Simulation summary

In4Pd5Mn (space group P4/mmm) was studied in DFT-r2SCAN, where its minimum Mn–Pd interatomic distance equals 2.73 Å and its minimum Pd–In interatomic distance equals 2.80 Å. Within DFT-r2SCAN, Pt4B (space group I4_1/amd) is found to have a theoretical electronic band gap Eg with SOC included of 0.00 eV.